La2IrAl3 (space group P63/mmc); DFT (r2SCAN); N_5d(EF) of La in states/(eV·La atom) 0.91; N_4f(EF) of La in states/(eV·La atom) 0.093; N_5d(EF) of Ir in states/(eV·Ir atom) 0.54; N_3p(EF) of Al in states/(eV·Al atom) 0.18